Zr4CoRh5Sn4 (space group Pm) / DFT-PBEsol / density 9.326 g/cm³ / mean distance to the nearest neighbour 2.684 Å / lattice constant a 7.725 Å / lattice constant b 4.468 Å / lattice constant c 7.736 Å / β of the conventional cell 109.5 °